Q: What does HSE06 hybrid DFT give for the (010) surface plane of InGa3AlP5 (space group Cm) (t_film = 7.8 Å)?
A: The surface energy is 0.8 J/m2.

Q: What does PET-OMAD-S (machine-learned potential) give for the (010) surface plane of TlHClBr (space group Cm) (t_film = 10.0 Å)?
A: The surface energy is 0.1 J/m2.

Q: What does r2SCAN meta-GGA give for the (100) surface of NbAs2 (space group C2/m) (16.3 Å film)?
A: The surface energy is 1.6 J/m2.

Task: estimate the PET-OMat-S (machine-learned potential) result for the (101) surface of CaCu4Zn2 (space group I4/mmm) (7.8 Å film).
Answer: surface energy 1.2 J/m2

Q: What does HSE06 hybrid DFT give for the (100) surface plane of YRh2Sn (space group I4/mmm) (t_film = 6.7 Å) (remark: doubtful: it includes the strain energy of another functional's geometry)?
A: The surface energy is 1.3 J/m2.

Q: What does DFT-LDA give for the (0001) surface plane of Co2AlGe2 (space group P-3m1) (t_film = 9.4 Å) (remark: doubtful: it includes the strain energy of another functional's geometry)?
A: The surface energy is 1.3 J/m2.

Task: estimate the PET-MAD-S 1.6 (machine-learned potential) result for the (110) surface plane of Ca5AuZn4 (space group P4/mmm) (t_film = 7.6 Å).
Answer: surface energy 0.7 J/m2

Task: estimate the HSEsol result for the (010) surface plane of Ca2SnSe4 (space group Pbam) (t_film = 11.7 Å) (remark: doubtful: it includes the strain energy of another functional's geometry).
Answer: surface energy 0.6 J/m2

Q: What does DFT-LDA give for the (001) surface of Ti4Pd4Zn (space group I4/mmm) (7.6 Å film) (remark: doubtful: it includes the strain energy of another functional's geometry)?
A: The surface energy is 2.1 J/m2.

Q: What does r2SCAN meta-GGA give for the (0001) surface plane of IrAl3 (space group P6_3/mmc) (t_film = 3.9 Å)?
A: The surface energy is 1.8 J/m2.

Task: estimate the DFT (PBEsol) result for the (001) surface of Zr2TiRh3 (space group Immm) (21.9 Å film).
Answer: surface energy 1.7 J/m2

Q: What does MACE-MPA-0 (machine-learned potential) give for the (010) surface plane of Pb3S2Se (space group P2_1/m) (t_film = 9.0 Å)?
A: The surface energy is 0.2 J/m2.

Q: What does WC give for the (100) surface plane of La3Ni2N3P2 (space group I4/mmm) (t_film = 7.5 Å) (remark: doubtful: it includes the strain energy of another functional's geometry)?
A: The surface energy is 1.7 J/m2.

Task: estimate the r2SCAN+rVV10 result for the (110) surface plane of L21 ScNi2Ga (t_film = 6.3 Å).
Answer: surface energy 1.7 J/m2

Q: What does DFT (PBEsol) give for the (11-20) surface plane of Co2Pd3Ni2 (space group R3m) (t_film = 3.9 Å)?
A: The surface energy is 2.2 J/m2.

Q: What does EAM (force field) give for the (11-20) surface plane of CoCu3Al6 (space group P3m1) (t_film = 4.1 Å)?
A: The surface energy is 1.2 J/m2.

Q: What does PET-OMat-S (machine-learned potential) give for the (001) surface plane of Ni4Al (space group Imma) (t_film = 11.9 Å)?
A: The surface energy is 2.1 J/m2.

Task: estimate the PET-OMAD-S (machine-learned potential) result for the (10-10) surface of Hf6ZrTi2 (space group P6/mmm) (8.4 Å film).
Answer: surface energy 2.1 J/m2

Task: estimate the r2SCAN meta-GGA result for the (101) surface of Sc3PdGa2 (space group P4/mmm) (9.4 Å film).
Answer: surface energy 1.6 J/m2

Task: estimate the DFT (PBEsol) result for the (110) surface plane of Rh5Pt (space group P4/mmm) (t_film = 3.8 Å).
Answer: surface energy 2.7 J/m2

Task: estimate the r2SCAN meta-GGA result for the (110) surface plane of Ba2CaTeO6 (space group Fm-3m) (t_film = 11.8 Å).
Answer: surface energy 1.2 J/m2

Task: estimate the rev-vdW-DF2 result for the (001) surface plane of CdHfF6 (space group Fm-3m) (t_film = 8.4 Å) (remark: doubtful: it includes the strain energy of another functional's geometry).
Answer: surface energy 0.3 J/m2

Q: What does HSE06 hybrid DFT give for the (11-20) surface plane of InAlPSb (space group P3m1) (t_film = 10.6 Å)?
A: The surface energy is 0.4 J/m2.

Q: What does PET-OMat-S (machine-learned potential) give for the (10-10) surface plane of MgPtSn (space group P-62m) (t_film = 4.3 Å) (remark: doubtful)?
A: The surface energy is 0.9 J/m2.